DFT results

At the r2SCAN+rVV10 level, a substrate-free ZrO₂ film 8 cation layers thick, cut parallel to the (011) plane of the antipolar Pbca crystal (indexed with a = 10.1 Å, b = 5.3 Å, c = 5.1 Å, coverage of 6 H₂O per 74 Å² on each surface) (remark: not checked against measurements) shows a mean bond length in cation layer 1 (counted from the surface, mean of both faces) of 2.144 Å, a mean bond length in cation layer 2 (counted from the surface, mean of both faces) of 2.150 Å, a mean bond length in cation layer 3 (counted from the surface, mean of both faces) of 2.150 Å and a mean bond length in cation layer 4 (counted from the surface, mean of both faces) of 2.151 Å.

According to r2SCAN+rVV10, a free-standing (110) slab of monoclinic (P21/c) Hf₀.₅Zr₀.₅O₂ with 8 cation layers (ordered in alternate Hf and Zr planes, both in-plane lattice constants strained by +3%, zero adsorbate coverage) (remark: not checked against measurements) has a mean bond length in cation layer 1 (counted from the surface, mean of both faces) of 2.086 Å, a mean bond length in cation layer 2 (counted from the surface, mean of both faces) of 2.141 Å, a mean bond length in cation layer 3 (counted from the surface, mean of both faces) of 2.137 Å and a mean bond length in cation layer 4 (counted from the surface, mean of both faces) of 2.147 Å.

According to r2SCAN+rVV10, a free-standing (001) slab of monoclinic (P21/c) HfO₂ with 8 cation layers (F substituted for O at 2 F per O, 2 O replaced per 26 Å² on each face) (remark: not checked against measurements) has a mean bond length in cation layer 1 (counted from the surface, mean of both faces) of 2.074 Å, a mean bond length in cation layer 2 (counted from the surface, mean of both faces) of 2.128 Å, a mean bond length in cation layer 3 (counted from the surface, mean of both faces) of 2.125 Å and a mean bond length in cation layer 4 (counted from the surface, mean of both faces) of 2.125 Å.